Calculated properties

At the r²SCAN level, PdAuBi [Cmcm] shows a states at Fermi level with spin-orbit coupling of 0.32 per eV per atom.
At the r²SCAN level, ScFeRh2Sb2 [Pmn21] shows a states at Fermi level with spin-orbit coupling of 0.33 per eV per atom.
According to r²SCAN, La5Ir2In [I4/mcm] has a states at Fermi level with spin-orbit coupling of 0.97 per eV per atom.
According to r²SCAN, Hf3Ge2P [Immm] has a states at Fermi level with spin-orbit coupling of 0.34 per eV per atom.
According to r²SCAN, YIrZn [Cmcm] has a states at Fermi level with spin-orbit coupling of 0.48 per eV per atom and a cohesive energy with spin-orbit coupling of 4.70 eV/atom.
According to r²SCAN, Sc4Pt3Zn [R-3m] has a states at Fermi level with spin-orbit coupling of 0.63 per eV per atom and a cohesive energy with spin-orbit coupling of 5.21 eV/atom.
According to r²SCAN, Ti2TaBi [P4/mmm] has a states at Fermi level with spin-orbit coupling of 0.75 per eV per atom.
At the r2SCAN+rVV10 level, Ba4AuSe3 [Pm-3m] shows a states at Fermi level with spin-orbit coupling of 0.35 per eV per atom.
According to r2SCAN+rVV10, Sn4TeSe2S [P2/m] has a states at Fermi level with spin-orbit coupling of 0.02 per eV per atom.
At the r²SCAN level, AgAuSn [R-3m] shows a states at Fermi level with spin-orbit coupling of 0.28 per eV per atom.
At the r2SCAN+rVV10 level, AuSbSe [Pmn21] shows a states at Fermi level with spin-orbit coupling of 0.19 per eV per atom.
According to r²SCAN, Ca2Au2Al [C2/c] has a states at Fermi level with spin-orbit coupling of 0.53 per eV per atom.
At the r2SCAN+rVV10 level, Tl3Sc2CrTe6 [C2/m] shows a states at Fermi level with spin-orbit coupling of 0.13 per eV per atom.
At the r²SCAN level, PuAsOSe2 [Pccm] shows a states at Fermi level with spin-orbit coupling of 0.52 per eV per atom.
At the r²SCAN level, Au3Ga [Cmcm] shows a states at Fermi level with spin-orbit coupling of 0.24 per eV per atom.
According to r²SCAN, PaRuAsH [P4/nmm] has a states at Fermi level with spin-orbit coupling of 0.63 per eV per atom.